Simulation summary

Within harmonic transition-state theory on rev-vdW-DF2, the reaction Ru(chd)(CO)3* + O* → Ru(chd)(CO)2* + CO2* on Ru(0001) (chd: 1,3-cyclohexadiene) (remark: this method missed its lab check on barriers; only an estimate, as no saddle converged) is found to have a log10(k_f/s⁻¹) at 200 °C, per site at unit coverages of -1.7, a log10(k_f/s⁻¹) at 300 °C, per site at unit coverages of 1.2, a log10(k_f/s⁻¹) at 400 °C, per site at unit coverages of 3.3 and a common logarithm of the rate constant of the back reaction in s⁻¹ per site, at 300 °C and unit coverages of 8.1.

Within harmonic transition-state theory on RPBE//rev-vdW-DF2, surface-mediated loss of the CH3CH(CH2)CH3 ligand, Cu(CH3CH(CH2)CH3)* → Cu* + CH3CH(CH2)CH3*, on Al-terminated θ-CuAl2(001) is found to have a log10 k_fwd (s⁻¹) at 200 °C of 7.3, a log10 k_fwd (s⁻¹) at 300 °C of 8.2 and a log10 k_fwd (s⁻¹) at 400 °C of 8.8.

Within harmonic transition-state theory on r²SCAN+rVV10//rev-vdW-DF2, CH3C(O)2CHC(CH2)O(ads) → CH3C(O)2CC(CH2)O(ads) + H(ads) on the Rh(211) surface (remark: the same calculation in rev-vdW-DF2 missed its lab check on barriers; the slab's lower magnetic state isn't used) is found to have a log10 k_fwd (s⁻¹) at 200 °C of 5.6, a log10 k_fwd (s⁻¹) at 300 °C of 7.0, a log10 k_fwd (s⁻¹) at 400 °C of 8.0 and a common logarithm of the rate constant of the back reaction in s⁻¹ per site, at 300 °C and unit coverages of 5.7.

Within harmonic transition-state theory on r²SCAN+rVV10//rev-vdW-DF2, the reaction CCO* → C2* + O* on Mo(110) precovered with 10.7 O per nm² (1.12 nm² cell) (remark: the same calculation in rev-vdW-DF2 missed its lab check on clean surfaces' barriers; the layer has a lower arrangement that the search missed; the barrier may be too high, as the path starts above the reactants' lowest state; the layer rearranges into a higher form than its reference, and a lower one may exist) is found to have a log10 k_fwd (s⁻¹) at 200 °C of -10.9, a log10 k_fwd (s⁻¹) at 300 °C of -7.1 and a log10 k_fwd (s⁻¹) at 400 °C of -4.3.

Within harmonic transition-state theory on rev-vdW-DF2, CH3C(O)CH2O(ads) → CH2C(O)CH2O(ads) + H(ads) on the Cu(111) surface (remark: this method missed its lab check on barriers) is found to have a log10 k_fwd (s⁻¹) at 200 °C of 1.1, a log10 k_fwd (s⁻¹) at 300 °C of 3.0, a log10 k_fwd (s⁻¹) at 400 °C of 4.3 and a common logarithm of the rate constant of the back reaction in s⁻¹ per site, at 300 °C and unit coverages of 7.5.

dissociation of adsorbed SiI2OC(CH3)(CHC(CH3)(O)) into adsorbed SiIOC(CH3)(CHC(CH3)(O)) and an adsorbed I atom on the Si-terminated (111) surface of CoSi2 was studied in harmonic transition-state theory on RPBE//rev-vdW-DF2, where its log10 k_fwd (s⁻¹) at 200 °C equals 11.3, its log10 k_fwd (s⁻¹) at 300 °C equals 11.5, its log10 k_fwd (s⁻¹) at 400 °C equals 11.6 and its common logarithm of the rate constant of the back reaction in s⁻¹ per site, at 300 °C and unit coverages equals 9.0.

Within harmonic transition-state theory on optB88-vdW//rev-vdW-DF2, the splitting of surface-bound HN(CH3)2 into surface-bound N(CH3)2 and one hydrogen adatom on the (001) face of beta-Mo2N terminated by molybdenum and nitrogen (remark: the same calculation in rev-vdW-DF2 missed its lab check on barriers) is found to have a log10 k_fwd (s⁻¹) at 200 °C of 4.2, a log10 k_fwd (s⁻¹) at 300 °C of 5.8, a log10 k_fwd (s⁻¹) at 400 °C of 6.9, a common logarithm of the rate constant of the back reaction in s⁻¹ per site, at 300 °C and unit coverages of 4.1 and a log10 of the reactive sticking coefficient at 300 °C of 0.0.

SiHF(ads) → SiF(ads) + H(ads) on the Ir(211) surface was studied in harmonic transition-state theory on r²SCAN+rVV10//rev-vdW-DF2 (remark: the same calculation in rev-vdW-DF2 missed its lab check on barriers; the saddle is mainly another motion than the bond's breaking), where its log10 k_fwd (s⁻¹) at 200 °C equals 12.4, its log10 k_fwd (s⁻¹) at 300 °C equals 12.4, its log10 k_fwd (s⁻¹) at 400 °C equals 12.4 and its common logarithm of the rate constant of the back reaction in s⁻¹ per site, at 300 °C and unit coverages equals -4.3.

NiO(acac)* → NiO* + acac* on Ni(111) (acac: acetylacetonate) was studied in harmonic transition-state theory on optB88-vdW//rev-vdW-DF2 (remark: the same calculation in rev-vdW-DF2 missed its lab check on barriers; the saddle has no imaginary mode on a rigid slab; DFT didn't follow the whole path), where its log10 k_fwd (s⁻¹) at 200 °C equals 3.3, its log10 k_fwd (s⁻¹) at 300 °C equals 4.9, its log10 k_fwd (s⁻¹) at 400 °C equals 6.0 and its common logarithm of the rate constant of the back reaction in s⁻¹ per site, at 300 °C and unit coverages equals 11.3.

Within harmonic transition-state theory on optB88-vdW//rev-vdW-DF2, the elementary step Al(CH3)2ClF* + RhF5* → Rh(CH3)F5* + Al(CH3)ClF* on Al/Rh-terminated RhAl(110) (remark: the same calculation in rev-vdW-DF2 missed its lab check on barriers; only an estimate, as no saddle converged; further bonds break past the saddle) is found to have a log10(k_f/s⁻¹) at 200 °C, per site at unit coverages of 1.1, a log10(k_f/s⁻¹) at 300 °C, per site at unit coverages of 3.1, a log10(k_f/s⁻¹) at 400 °C, per site at unit coverages of 4.5 and a common logarithm of the rate constant of the back reaction in s⁻¹ per site, at 300 °C and unit coverages of 13.1.

CH3I_ad → CH3_ad + I_ad on TiSi2(021) (C49 phase, Si termination, axes b > c > a) was studied in harmonic transition-state theory on RPBE//rev-vdW-DF2, where its log10 k_fwd (s⁻¹) at 200 °C equals 6.6, its log10 k_fwd (s⁻¹) at 300 °C equals 7.7, its log10 k_fwd (s⁻¹) at 400 °C equals 8.5, its common logarithm of the rate constant of the back reaction in s⁻¹ per site, at 300 °C and unit coverages equals -7.1 and its log10 of the reactive sticking coefficient at 300 °C equals -8.8.

Within harmonic transition-state theory on RPBE//rev-vdW-DF2, the reaction Ir(C2H4)(Cp)* → Ir(Cp)* + C2H4* on Al/Ir-terminated IrAl(110) is found to have a log10 k_fwd (s⁻¹) at 200 °C of 3.7, a log10 k_fwd (s⁻¹) at 300 °C of 5.6, a log10 k_fwd (s⁻¹) at 400 °C of 6.9 and a common logarithm of the rate constant of the back reaction in s⁻¹ per site, at 300 °C and unit coverages of -3.1.

NH2(ads) → NH(ads) + H(ads) on NiSi(111) with mixed Ni/Si termination was studied in harmonic transition-state theory on r²SCAN+rVV10//rev-vdW-DF2 (remark: the same calculation in rev-vdW-DF2 missed its lab check on barriers), where its log10 k_fwd (s⁻¹) at 200 °C equals 3.2, its log10 k_fwd (s⁻¹) at 300 °C equals 4.6, its log10 k_fwd (s⁻¹) at 400 °C equals 5.6 and its common logarithm of the rate constant of the back reaction in s⁻¹ per site, at 300 °C and unit coverages equals 2.6.

Al(C2H5)2F* → Al(C2H5)F* + C2H5* on Al-terminated γ-TiAl(110) was studied in harmonic transition-state theory on optB88-vdW//rev-vdW-DF2 (remark: the same calculation in rev-vdW-DF2 missed its lab check on barriers), where its log10 k_fwd (s⁻¹) at 200 °C equals 12.2, its log10 k_fwd (s⁻¹) at 300 °C equals 12.3, its log10 k_fwd (s⁻¹) at 400 °C equals 12.4, its common logarithm of the rate constant of the back reaction in s⁻¹ per site, at 300 °C and unit coverages equals 11.3 and its log10 of the reactive sticking coefficient at 300 °C equals 0.0.

Within harmonic transition-state theory on RPBE//rev-vdW-DF2, Al(C2H5)F2* → AlF2* + C2H5* on Al/Co-terminated CoAl(110) (remark: an earlier saddle may be higher; no saddle was found on the path) is found to have a log10 k_fwd (s⁻¹) at 200 °C of 7.9, a log10 k_fwd (s⁻¹) at 300 °C of 8.8, a log10 k_fwd (s⁻¹) at 400 °C of 9.4, a common logarithm of the rate constant of the back reaction in s⁻¹ per site, at 300 °C and unit coverages of 8.2 and a log10 of the reactive sticking coefficient at 300 °C of -1.6.

the reaction CH3N* → CH3* + N* on Si-terminated PtSi(011) (axes b < a < c) was studied in harmonic transition-state theory on rev-vdW-DF2 (remark: this method missed its lab check on barriers; the surface itself rearranges), where its log10 k_fwd (s⁻¹) at 200 °C equals -11.9, its log10 k_fwd (s⁻¹) at 300 °C equals -7.6, its log10 k_fwd (s⁻¹) at 400 °C equals -4.5 and its common logarithm of the rate constant of the back reaction in s⁻¹ per site, at 300 °C and unit coverages equals -8.4.